DFT results

Within ωB97X-D3(BJ), the gas-phase protolysis Ru(CH3)Cp(CO)2 + HI → Ru(CH3)I(CO)2 + CpH is found to have a r(Ru–C) of the reacting bond in the first reactant of 2.25 Å, a Mayer bond order of the first reactant's reacting ruthenium–carbon bond of 1.84, a Hirshfeld charge q_Ru in reactant 1 of 0.33 e, an internuclear distance of the reacting H–I bond in the second reactant of 1.61 Å and a MBO(H–I) for the reacting bond in the second reactant of 0.99.
Within ωB97X-D3(BJ), the transition state of the gas-phase reaction Ru(C2H5)Cp(CO)2 + C6H5OH → Ru(OC6H5)Cp(CO)2 + C2H6 (singlet path, step 1 of 2; second reactant: a molecular model of a phenolic hydroxyl; surface modeled: an oxidised carbon mask, or a resist) is found to have a scissile Ru–C bond distance of 2.37 Å, a MBO(Ru–C) for the bond broken during the reaction of 0.52, a scissile H–O bond distance of 1.50 Å, a MBO(H–O) for the bond broken during the reaction of 0.26, a Ru–O distance (bond formed in the reaction) of 3.04 Å and a Ru-O Mayer bond order (bond formed by the reaction) of 0.06.